- Mg2SiO4 in P-3m1, Cu substituting for Mg (site 2 of 2), 1 in 12: PET-OMat-S+D3(BJ) (machine-learned potential) substitutional energy 5.33 eV
- hexagonal Ir<sub>3</sub>Co in P-6m2, Ru<sub>Co</sub>, 1 in every 9 substituted: LDA (remark: doubtful: it includes the strain energy of another functional's geometry) substitutional energy -0.01 eV
- monoclinic Be<sub>2</sub>Sn<sub>2</sub>P<sub>3</sub>As in C2, Si<sub>Sn</sub>, 1 in every 12 substituted: N12 (remark: doubtful: the cell isn't fully relaxed) substitutional energy -0.25 eV
- Pb4SnS4Se in C2, In substituting for Sn, 1 in 5: HSE06 (remark: doubtful: the cells may differ in a second way, such as a distortion that only some of them made, so their differences needn't come from the stated change) substitutional energy 0.02 eV
- monoclinic Au<sub>7</sub>AgIn<sub>2</sub>Sn<sub>2</sub> in C2/m, Ga<sub>Sn</sub>, 1 in every 4 substituted: MACE-MPA-0 (machine-learned potential) substitutional energy 0.22 eV
- monoclinic Pd<sub>3</sub>NiSi<sub>4</sub> in Pm, Ga<sub>Si</sub> (site 2 of 4), 1 in every 16 substituted: r2SCAN+SOC (remark: doubtful: it includes the strain energy of another functional's geometry) substitutional energy -0.34 eV
- Mn2Cl2BrI in Cm, Ag substituting for Mn (next to 3 Br and 3 Cl), 1 in 8: rVV10 substitutional energy 1.37 eV
- AlB2-type magnesium diboride in P6/mmm, Be<sub>Mg</sub>, 1 in every 24 substituted: optB86b-vdW (remark: doubtful: it includes the strain energy of another functional's geometry) substitutional energy 1.20 eV
- tetragonal tungsten hemiboride (W<sub>2</sub>B) in I4/mcm, Nb<sub>W</sub>, 1 in every 16 substituted: r²SCAN substitutional energy -0.49 eV
- stannite Cu<sub>2</sub>ZnGeTe<sub>4</sub>, Pt<sub>Cu</sub>, 1 in every 10 substituted: LDA (remark: doubtful: it includes the strain energy of another functional's geometry) substitutional energy 0.62 eV
- tetragonal ordered Fe<sub>3</sub>Ga<sub>0.5</sub>Al<sub>0.5</sub> in P4/mmm, Pb<sub>Al</sub>, 1 in every 4 substituted: BLYP (remark: doubtful: it includes the strain energy of another functional's geometry) substitutional energy 3.22 eV
- ramsdellite titanium(IV) oxide in Pnma, Re<sub>Ti</sub>, 1 in every 8 substituted: HSE06 substitutional energy 5.78 eV
- orthorhombic Au<sub>5</sub>Ag in Cmmm, Cu<sub>Ag</sub>, 1 in every 6 substituted: r²SCAN substitutional energy 0.20 eV
- tetragonal germanium disulphide (GeS<sub>2</sub>) in I-42d, Pd<sub>Ge</sub>, 1 in every 10 substituted: r²SCAN substitutional energy 2.68 eV
- Na2MnP2O7 in P-1, Mg substituting for Na (5-fold site), 1 in 8: r²SCAN substitutional energy 1.44 eV
- hexagonal Nb<sub>3</sub>Se<sub>4</sub> in P6<sub>3</sub>/m, Br<sub>Se</sub> (6-fold site), 1 in every 24 substituted: SOGGA11 (remark: doubtful: it includes the strain energy of another functional's geometry) substitutional energy 1.52 eV